Simulation summary

DFT-PBEsol gives Sc2MnNi3 (Cmmm) a density of states within about 0.2 eV of the Fermi level of 0.709 states/eV per atom, a spin polarisation near the Fermi level of -23.61 % and a largest spin moment on one atom of 3.385 μB.

DFT-r2SCAN gives O6RuSnSr2 (P4/mmm, #123) a density of states within about 0.2 eV of the Fermi level of 0.192 states/eV per atom, a spin polarisation near the Fermi level of -91.85 % and a largest spin moment on one atom of 1.144 μB.

HSE06+D3(BJ) gives CuSiO3 (Pmma) (-1.6% biaxial strain in the (001) plane) (remark: not the ground state) a largest spin moment on one atom of 0.749 μB.

DFT-r2SCAN predicts that CMgTi3 (Pm-3m, #221) (cell parameters taken from MgZr3C) has a density of states within about 0.2 eV of the Fermi level of 0.764 states/eV per atom.

DFT-HSE06 predicts that Co2Cu3Ni2 (Imm2, #44) (under 8 GPa pressure) has a density of states within about 0.2 eV of the Fermi level of 0.329 states/eV per atom, a spin polarisation near the Fermi level of -32.63 % and a largest spin moment on one atom of 2.197 μB.

DFT-r2SCAN gives In2Al3As3Sb2 (Imm2) (+1% biaxial strain in the (001) plane) a hole mass (harmonic mean over directions) of 0.170 m_e, an energy relative to the unstrained cell of 1.498 meV/atom and a mean in-plane stress, positive in tension of 0.872 GPa.

DFT-r2SCAN gives Al4MnRh2 (P4/mmm, #123) an elastic constant C33 of 215.7 GPa, an elastic constant C44 of 95.58 GPa, a largest spin moment on one atom of 3.285 μB, a Poisson's ratio (Hill average) of 0.304, a longitudinal speed of sound in a polycrystal of 6.090 km/s and a transverse speed of sound in a polycrystal of 3.231 km/s.

MACE-MPA-0 (machine-learned potential) predicts that MoRu2Co (Cmcm) has a lowest optical phonon at the zone centre (negative if imaginary) of 92.59 cm⁻¹.

revTPSS gives AlAsBN (P3m1, #156) (cell parameters taken from AlBNP) a density of states within about 0.4 eV of the Fermi level of 0.157 states/eV per atom.

DFT-r2SCAN predicts that Al4NiPtRu2 (P4mm, #99) (cell parameters taken from Ru2CoNiAl4) has a bulk modulus of 257 GPa.

rev-vdW-DF2 gives Ga4Se3Te (Cm, #8) an electron effective mass of 0.10 m_e.

DFT-HSE06 gives AlNV3 (Cmcm, #63) a density of states within about 0.2 eV of the Fermi level of 0.480 states/eV per atom.